Simulation summary

an isolated pair of neutral Ti and Rb atoms, lowest electronic state found, relative to the separate atoms by scalar-relativistic ωB97M-V (remark: not checked against measurements) -> interaction energy (2 Å apart) 3.065 eV, interaction energy (2.2 Å apart) 1.512 eV, interaction energy (2.4 Å apart) 0.721 eV, interaction energy (2.6 Å apart) 0.254 eV, interaction energy (2.8 Å apart) -0.042 eV